Computed values

At the r2SCAN+rVV10 level, a vacuum-separated HfO2 (111) slab containing 5 cation planes and constructed from the non-centrosymmetric orthorhombic structure (space group Pca2_1) (polar axis ∥ c, biaxial strain ε = -3%, uncapped, P+ and P− faces as in the as-cut film) (remark: not checked against measurements; the film left that phase as it relaxed, and what it became depends on the search) shows a mean cation–O bond length for 3-coordinate O on the negatively polarized surface of 2.18 Å, a Bader charge averaged over O atoms bound to 3 cations on the face with negative polarization charge of -1.34 e, a mean cation–O bond length for 4-coordinate O on the negatively polarized surface of 2.17 Å and a Bader charge averaged over O atoms bound to 4 cations on the face with negative polarization charge of -1.34 e.

At the r2SCAN+rVV10 level, a free-standing (110) film of 8 cation layers cut from polar orthorhombic (Pca21) Hf0.5Zr0.5O2 (polar axis c, Hf and Zr in alternate planes, with 1 H2O taken up on each face per 37 Å² cell) (remark: not checked against measurements) shows an average bond length d_avg of surface O coordinated to 3 metal atoms of 2.10 Å, a mean Bader charge of 3-coordinate oxygen at the surface of -1.31 e, an average bond length of surface OH bonded to 1 metal atom of 2.01 Å, an average Bader charge of surface OH bonded to 1 cation of -0.69 e, an average M–OH bond length for surface OH coordinated to 2 cations of 2.20 Å and an average Bader charge on surface OH groups coordinated to 2 metal atoms of -0.70 e.